DFT results

Li2Pt3SN8 (R-3m) by r2SCAN meta-GGA → calculated electronic band gap 0.0 eV
2H-ZnS, (10-10) surface, slab thickness = 13.1 Å by DFT (PBEsol) → calculated electronic band gap 2.2 eV [experiment: bulk ZnS (2H, P63mc): band gap = 3.91 eV (2 K, gap at Gamma)]
CsRbClI (R3m), (11-20) surface, 7.7 Å film by LAK → calculated electronic band gap 3.8 eV
anatase HfO2, (001) surface, slab thickness = 10.6 Å by HSE06 hybrid DFT → calculated electronic band gap 5.1 eV [experiment: bulk HfO2 (phase not stated): band gap = 5.8 eV]
InN, (11-20) surface, slab thickness = 7.2 Å by PBE+D3 → calculated electronic band gap 0.5 eV [experiment: bulk InN (P63mc): band gap = 0.7 eV (approximate)]
Sc2O3 (No. 167) by DFT (PBEsol) → calculated electronic band gap 4.1 eV [experiment: Sc2O3 (Ia-3): band gap = 6.0 eV (approximate)]
ordered Cd0.2Zn0.8Te0.6Se0.4 (No. 8) by DFT-LDA (remark: doubtful: the gap is so narrow that the bands may be crossed or inverted) → calculated electronic band gap 0.1 eV
Ge5SSeTe3 (Cm), (010) surface, 8.2 Å film by HSE06 hybrid DFT → calculated electronic band gap 1.3 eV